{"compound": "CHNH* ⟶ HCN* + H* at the Al-terminated (110) facet of γ-phase TiAl", "method": "RPBE//rev-vdW-DF2", "activation energy from the adsorbed reactant [eV]": 0.50}
{"compound": "gaseous Nb(NH2)⁺", "system": "quartet, cation of: amidoniobium", "method": "ωB97X-D3(BJ)", "ω_harm (mode 1 of 6, numbered by increasing wavenumber) [cm⁻¹]": 488, "ω_harm (mode 2 of 6, numbered by increasing wavenumber) [cm⁻¹]": 686, "ω_harm (mode 3 of 6, numbered by increasing wavenumber) [cm⁻¹]": 731, "ω_harm (mode 4 of 6, numbered by increasing wavenumber) [cm⁻¹]": 1586, "ω_harm (mode 5 of 6, numbered by increasing wavenumber) [cm⁻¹]": 3496, "ω_harm (mode 6 of 6, numbered by increasing wavenumber) [cm⁻¹]": 3572}
{"compound": "Ru", "space_group": "P63/mmc", "system": "cleavage through a sheet of Al on Ru sites in the (0001) plane, 3.95 Al per nm² or 1 per 4 primitive cells of the plane, neutral cell, cut between atomic planes 2.13 Å apart, with Al on the relaxed surface after cleaving", "method": "r²SCAN", "work function (of the face with Al) [eV]": 4.85}
{"compound": "reaction 3 Al(CH3)3(g) + NiCl2(g) → NiAl(s) + 2 Al(CH3)2Cl(g) + 5 CH3(g)", "method": "r²SCAN+rVV10//rev-vdW-DF2", "remark": "this method missed its lab check, putting depositions too far uphill", "E_elec(products) − E_elec(reactants) [eV]": 3.23, "reaction free energy at 200 °C with each gas at 1 bar [eV]": 1.04, "reaction free energy at 300 °C with each gas at 1 bar [eV]": 0.66, "reaction free energy at 400 °C with each gas at 1 bar [eV]": 0.29}
{"compound": "a-C:H with a hydrogen content of 36 at.% (simulation cell C96H54)", "system": "one He atom", "method": "PBE0-D3(BJ) on r²SCAN+rVV10 geometries", "remark": "not checked against measurements; the glass is a bond-switching model", "median activation energy of permeability for 5 model cells (peak of the lowest-barrier path across the glass, gas-phase reference) [eV]": 0.42, "overall diffusion barrier along the optimal minimum-energy path (MEP) through the glass, referenced to the lowest-energy site (5-cell median) [eV]": 0.45}
{"compound": "the reaction CuI* + Al* → AlI* + Cu* on Cu(111)", "method": "r²SCAN+rVV10//rev-vdW-DF2", "remark": "this method puts whole depositions too far uphill", "reaction energy for separately adsorbed reactants and products [eV]": -0.10}
{"compound": "bare Ag(111)", "system": "ordered monolayer of the thiol C8H18S (R-SH → RS* + ½ H2, R = octyl), 3.97 molecules per nm², 2 per cell", "method": "BEEF-vdW on rev-vdW-DF2 geometries", "remark": "not checked against measurements; without the metal adatoms that real thiolates bind", "energy of reaction per attached molecule starting from the unfunctionalised substrate and the gas (negative if downhill) [eV]": -0.75}
{"compound": "GaAs", "space_group": "F-43m, #216", "system": "under [100] uniaxial tensile stress", "method": "r²SCAN", "Ga-As bond length (most elongated bond of this type) under a tensile strain of 0% [Å]": 2.455, "Ga-As bond length (most elongated bond of this type) under a tensile strain of 1% [Å]": 2.459, "Ga-As bond length (most elongated bond of this type) under a tensile strain of 2.5% [Å]": 2.464, "Ga-As bond length (most elongated bond of this type) under a tensile strain of 5% [Å]": 2.475, "Ga-As bond length (most elongated bond of this type) under a tensile strain of 7.5% [Å]": 2.488, "Ga-As bond length (most elongated bond of this type) under a tensile strain of 10% [Å]": 2.502}